Computed values

Q: What does the Bethe-Salpeter equation (on r2SCAN's bands, from G0W0's gap) give for K2Ga2Sb2O7 [#147] (gap: G0W0)?
A: The calculated optical gap (first bright exciton, based on the G₀W₀ band gap) is 4.71 eV.

Task: estimate the the Bethe-Salpeter equation (on r2SCAN's bands, from G0W0's gap) result for Ga2BAs2O8(AsO4) [#82] (gap: G0W0).
Answer: calculated optical gap (first bright exciton, based on the G₀W₀ band gap) 6.26 eV

Q: What does the Bethe-Salpeter equation (on r2SCAN's bands, from G0W0's gap) give for Hf2TiSiO8 [#119] (gap: G0W0)?
A: The calculated optical gap (first bright exciton, based on the G₀W₀ band gap) is 5.64 eV.

Task: estimate the the Bethe-Salpeter equation (on r2SCAN's bands, from G0W0's gap) result for Na3PO2S2 [#42] (gap: G0W0).
Answer: calculated optical gap (first bright exciton, based on the G₀W₀ band gap) 5.11 eV

Task: estimate the the Bethe-Salpeter equation (on r2SCAN's bands, from G0W0's gap) result for Rb2Al2As2O7 [P-3m1].
Answer: calculated optical gap (first bright exciton, based on the G₀W₀ band gap) 5.83 eV

Task: estimate the the Bethe-Salpeter equation (on r2SCAN's bands, from G0W0's gap) result for GaHf2NbO8 [#82] (gap: G0W0).
Answer: calculated optical gap (first bright exciton, based on the G₀W₀ band gap) 4.51 eV

Q: What does the Bethe-Salpeter equation (on r2SCAN's bands, from G0W0's gap) give for PtGa6Si2O9 [#225] (gap: G0W0)?
A: The calculated optical gap (first bright exciton, based on the G₀W₀ band gap) is 3.34 eV.

Task: estimate the the Bethe-Salpeter equation (on r2SCAN's bands, from G0W0's gap) result for ThO2 [Fm-3m].
Answer: calculated optical gap (first bright exciton, based on the G₀W₀ band gap) 6.65 eV

Q: What does the Bethe-Salpeter equation (on r2SCAN's bands, from G0W0's gap) give for Rb(AsF3)(BF4) [P1] (gap: G0W0)?
A: The calculated optical gap (first bright exciton, based on the G₀W₀ band gap) is 7.97 eV.

Task: estimate the the Bethe-Salpeter equation (on r2SCAN's bands, from G0W0's gap) result for SrCl2 [P4/nmm] (gap: G0W0).
Answer: calculated optical gap (first bright exciton, based on the G₀W₀ band gap) 6.85 eV

Q: What does the Bethe-Salpeter equation (on r2SCAN's bands, from G0W0's gap) give for Al2Si2O5(OH)4 [P1] (gap: G0W0)?
A: The calculated optical gap (first bright exciton, based on the G₀W₀ band gap) is 8.26 eV.

Task: estimate the the Bethe-Salpeter equation (on r2SCAN's bands, from G0W0's gap) result for RbGe3TaO9 [#188] (gap: G0W0).
Answer: calculated optical gap (first bright exciton, based on the G₀W₀ band gap) 5.39 eV

Task: estimate the the Bethe-Salpeter equation (on r2SCAN's bands, from G0W0's gap) result for CsS2O3 [#5] (gap: G0W0).
Answer: calculated optical gap (first bright exciton, based on the G₀W₀ band gap) 5.42 eV

Q: What does the Bethe-Salpeter equation (on r2SCAN's bands, from G0W0's gap) give for Cs2H6TeO6Cl2 [#14]?
A: The calculated optical gap (first bright exciton, based on the G₀W₀ band gap) is 5.82 eV.

Task: estimate the the Bethe-Salpeter equation (on r2SCAN's bands, from G0W0's gap) result for ordered NaTa0.5Nb0.5O3 [#146] (gap: G0W0).
Answer: calculated optical gap (first bright exciton, based on the G₀W₀ band gap) 5.17 eV